one Zr atom on free-standing monolayer 1H-WS2 with two neighbouring S vacancies in the upper face, at the transition state for passing through / r2SCAN+rVV10 / E_def of the sheet 6.41 eV
reaction Mo((CH3)3CN)2(N(CH3)2)2* → Mo(CH3C(CH2)(CH3)N)((CH3)3CN)(N(CH3)2)2* + H* on Si-terminated tetragonal MoSi2(112) precovered with 3.6 I per nm², supercell area of 1.65 nm² / RPBE//rev-vdW-DF2 (remark: the barrier may be too high, as the path starts above the reactants' lowest state; the reactant is unbound in this method, so this means little) / activation energy from the adsorbed reactant 2.71 eV
amorphous In-Ga-Zn oxide (In:Ga:Zn = 2:1:2), O atom (bonded to 2 In and 1 Ga; 3.02 Å from the defect) at an O vacancy holding one H (charge -1; as H on metal; the missing O was bonded to 1 In, 1 Ga and 1 Zn; nearest metals Ga at 1.8 Å, Zn at 1.9 Å, Zn at 2.5 Å, In at 2.7 Å and Ga at 3.6 Å) / HSE06 on r2SCAN geometries (remark: such values missed their lab check; a learned potential made the glass; it may ionize in a larger cell; metals trap two of the electrons, and in HSE06 such forms are almost never as stable as charge +1) / electric quadrupole coupling constant C_Q of the O-17 nucleus 5.60 MHz
OH-terminated α-quartz SiO₂(0001) (geminal silanols, 9.7 OH/nm²), etch step (*O)SiF3 + SF4(g) → *OSF3 + SiF4(g) (SF4 breaking the last Si-O back bond; once the site has reacted with 1 HF), cell area 1.44 nm² / r2SCAN+rVV10 / position of the slab's highest filled level prior to reaction, with the vacuum level set to zero -8.18 eV / energy of the lowest unoccupied state of the initial slab, referenced to vacuum -1.93 eV / position of the slab's highest occupied electronic level after the step and loss of any gaseous product (vacuum level set to zero) -7.88 eV / E_LUMO of the reacted slab (E_vac = 0, any gas product removed) -3.12 eV
2 ML of pseudomorphic Mo on Ru(0001) / r2SCAN+rVV10 (remark: the added element's arrangement is assumed) / E_d − E_F (outermost-layer Mo atoms) -0.12 eV
interstitial C near the interface of amorphous HfO2 on amorphous InGaZn4O7, 6.0 Å into the amorphous InGaZn4O7 from interface 2, bonded to 3 O at charge +4, Fermi level at the VBM of amorphous InGaZn4O7, against graphite / r2SCAN (remark: one site in one model; includes a wider rearrangement of the stack; not converged with the cell's size; not checked against measurements) / ΔH_f (q = +4) -5.18 eV
Ga1 N1, complex formed by gallium-site lithium and nitrogen-site fluorine (Li_Ga–F_N), charge 0, atom: F with 3 Ga at 2.11 to 2.16 Å and 1 Li at 2.23 Å, part of the defect / HSE06 ΔSCF on r2SCAN geometries (remark: such values missed their lab check, which had only other elements) / F 1s BE shift referenced to the fluorine-on-nitrogen defect with charge +2 -0.80 eV
slab model of the orthorhombic Pca21 HfO₂ (010) surface (free-standing, 6 cation layers), polar direction c, 3 O → 2 N exchanges at a density of 1 per 26 Å² on each side / r2SCAN on r2SCAN+rVV10 geometries (remark: not checked against measurements; the bare film is only metastable) / ΔE per 3 O → 2 N substitution (vs. bare film, NH₃ in, H₂O out, negative if favorable) 5.060 eV
interstitial H in amorphous In-Ta oxide (In:Ta = 5:1), charge -1, with H bonded to In at 1.73 Å, Ta at 1.96 Å, and 2.33 Å from the nearest O / r2SCAN (remark: a learned potential made the glass; this method's wavenumbers just missed their lab check) / highest-frequency H vibrational mode (harmonic) 1996 1/cm / QTAIM charge of H -0.46 e
orthorhombic Ni1 Si1 (space group Pnma), boron diffusing interstitially, direction of minimum diffusion coefficient: [001] / r2SCAN + harmonic transition-state theory (remark: not checked against measurements; the barrier for three-dimensional diffusion is at rougher settings; one hop wasn't confirmed by a DFT saddle, so a barrier may be higher; most of the impurity would be trapped at vacancies, so a measured diffusivity would be lower) / log₁₀ D (D in m²/s) at 100 °C -20.8 / log₁₀ D (D in m²/s) at 400 °C -14.3 / log₁₀ D (D in m²/s) at 800 °C -11.3 / activation energy for diffusion from the Arrhenius slope at 400 °C 1.08 eV / log₁₀ of the diffusivity prefactor in m²/s at 400 °C -6.2
amorphous indium gallium zinc oxide with an atomic ratio of In:Ga:Zn = 1:4:1, O atom (bonded to 2 In and 1 Ga; to 2 In, 1 Ga and 1 Zn without the defect; 3.99 Å from the defect) at interstitial H (charge -1; as H on metal; nearest metals Ga at 1.7 Å, Zn at 1.8 Å, Ga at 2.8 Å, Ga at 3.0 Å and Ga at 3.1 Å) / r2SCAN (remark: not checked against measurements; a learned potential made the glass; usually not the lowest form at this charge; without the cell's charged background, about 0.2 eV higher per unit of positive charge; with the core hole its sign may differ) / initial-state O 1s core-level shift (CLS) from the mean O binding energy in the defect-free film -0.52 eV / initial-state contribution to the O 1s binding energy shift, referenced to the same atom with no defect present -0.35 eV
Au at the coincidence interface of Mo(001) with TiN(001), most stable site, one solute atom per 0.79 nm², matched at 8:9 surface cells, rotated by 45°, TiN strained by -0.7% and -0.7% / r2SCAN (remark: an idealized interface, with no sites tried inside the TiN) / shortest Au–Ti interatomic distance involving the solute 2.61 Å / shortest Au–Mo interatomic distance involving the solute 2.73 Å / shortest Au–N interatomic distance involving the solute 3.34 Å / Bader charge on the Au solute atom -1.28 e / gold solute atomic volume from Voronoi analysis 16.4 Å3
single adatom of In at a step of type A (square microfacet) on Cu(111) / transition-state theory on RPBE with r2SCAN+rVV10's prefactor (remark: the same calculation in r2SCAN+rVV10 missed its lab check on barriers; only a scale, as the barrier is under 3 kT) / hop frequency per pathway on the terrace at 25 °C 3.7e+11 s⁻¹ / hop frequency per pathway on the terrace at 100 °C 4.4e+11 s⁻¹ / hop frequency per pathway on the terrace at 250 °C 5.3e+11 s⁻¹ / hop frequency per pathway on the terrace at 400 °C 5.9e+11 s⁻¹
an adlayer of CH3O on Al-terminated Ni2Al3(10-11), 1.21 nm² cell / RPBE//rev-vdW-DF2 (remark: not checked against measurements; the surface itself rearranges) / Ē_f per adsorbate (θ = 8.3 nm⁻², zero of energy: CH₄(g), H₂O(g), H₂(g)) 0.43 eV / Ē_f per adsorbate (θ = 9.1 nm⁻², zero of energy: CH₄(g), H₂O(g), H₂(g)) 0.55 eV / Ē_f per adsorbate (θ = 10.8 nm⁻², zero of energy: CH₄(g), H₂O(g), H₂(g)) 0.81 eV
crystalline Si₃Ge (P-4m2) with 3.8×10²⁰ cm⁻³ of Tl impurities at 3.12% Ge-site occupancy, ordered alloy, neutral dopants in a periodic supercell, undoped r2SCAN lattice parameters, without SOC / TASK on r2SCAN geometries (remark: the same calculation in HSE06 missed its lab check) / computed Δ(E_C − E_V) on doping for the host-like band edges -0.154 eV
Pd(111) at a terrace loading of 1.0 F/nm², etch step *PdF + *F → PdF2(g) (the Pd is an adatom, and takes F from the terrace), 1.05 nm² supercell / rev-vdW-DF2//r2SCAN+rVV10 (remark: not checked against measurements; its electronic state is in doubt) / reaction energy to the adsorbed products, before desorption -0.79 eV
gallium zinc oxide (amorphous, 1 Ga per 2 Zn), H atom (of a hydroxyl; nearest O at 0.979 and 2.01 Å; its O has Ga at 2.04 Å (which has 5 O), Zn at 2.08 Å (4 O)) at interstitial H (charge +1; as a hydroxyl; nearest metals Ga at 2.4 Å, Zn at 2.5 Å, Zn at 2.6 Å, Zn at 2.8 Å and Ga at 2.9 Å) / HSE06 on r2SCAN geometries (remark: such values missed their lab check, which had only other elements; a learned potential made the glass; includes a lasting rearrangement of the glass) / ²H C_Q 0.256 MHz / asymmetry η_Q of the quadrupole coupling tensor 0.07
orthorhombic C1 Mo2 (space group Pbcn), vacancy-assisted magnesium migration, substituting for Mo, with an Mo vacancy partner, cell setting a < c < b / r2SCAN / Bader charge on Mg at the saddle point 1.65 e / Mg magnetic moment at the saddle point 0 μB / saddle-point relaxation volume -1.0 Å3 / shortest Mg-C interatomic distance at the saddle point 2.16 Å
Zn at the Σ3 (111)[1-10] symmetric tilt grain boundary (coherent twin) in fcc Ir, substituting for Ir, 1.3 solute atoms per nm² / PBEsol + Landauer transport (remark: the same calculation in r2SCAN missed its lab check on pure metals' clean boundaries; may not be converged) / solute-induced increase in specific grain boundary resistance 0.107 fΩ m² / RA 0.204 fΩ m² / mean probability of electron backscattering at the interface 28.1 % / Landauer conductance per unit area 1.378 ×10¹⁵ S/m²
zircon-type HfSiO₄, oxygen-site nitrogen (N_O), total spin moment of 1 μB in the 0 charge state and 0 μB in the -1 charge state / DD-r2SCAN (remark: such values missed their lab check) / vertical emission energy for radiative electron capture at charge state 0 3.79 eV / vertical absorption energy for exciting an electron from the defect at charge -1 to the conduction band 6.44 eV / vertical luminescence energy for valence-band hole capture, initial defect charge -1 2.14 eV / vertical valence-band-to-defect transition energy, initial charge 0 4.80 eV
m-Hf₀.₅Zr₀.₅O₂ (space group P21/c) with substitutional La at 6.25% of cation sites and H at 3.12% of anion sites, no applied stress, one SQS realization with cell contents Hf₁₅Zr₁₅La₂O₆₂H₂ / r2SCAN+rVV10 / mean La charge state from Bader partitioning, positive for electron loss 2.12 e / mean Hf charge state from Bader partitioning, positive for electron loss 2.71 e / mean Zr charge state from Bader partitioning, positive for electron loss 2.67 e / mean O charge state from Bader partitioning, positive for electron loss -1.35 e / mean H charge state from Bader partitioning, positive for electron loss -0.62 e
interstitial Cl in amorphous In-Ga oxide (In:Ga = 2:1), at a site where it rests at charge -1 as a chloride ion, with Cl bonded to Ga at 2.28 Å, In at 2.78 Å, In at 2.86 Å, Fermi level at the conduction band minimum, against ½Cl2 / HISS (remark: a learned potential made the glass; not checked against measurements; one site in one model) / charged-state formation energy (q = -1) -0.76 eV
hexagonal Al1 N1 (space group P6₃mc), interstitial C at the threading screw (c-type) dislocation, pure screw, b = [0001] along its own line, minimum-energy core found, single defect in a cell 10.0 Å long along the line / HSE06 on r2SCAN geometries (remark: not checked against measurements) / lowest-formation-energy charge state in the dislocation core, E_F at midgap 0.00 e / most stable charge state in the bulk with the Fermi level at mid-gap 0.00 e / charge transition level ε(+2/+1) at the dislocation core, relative to the bulk VBM 2.26 eV / charge transition level ε(+1/0) at the dislocation core, relative to the bulk VBM 2.72 eV / charge transition level ε(0/-2) at the dislocation core, relative to the bulk VBM 3.60 eV / charge transition level ε(+2/+1) in the bulk, relative to the VBM 2.06 eV
4H-SiC (space group P63mc), vacancy of C next to interstitial H, on the quasi-cubic site of C, net spin 1 μB at charge 0 and 0 μB at charge -1 / DD-r2SCAN / total mass-weighted distortion ΔQ (0/-1) 1.29 amu^½ Å / largest atomic displacement between the 0 and -1 charge states 0.13 Å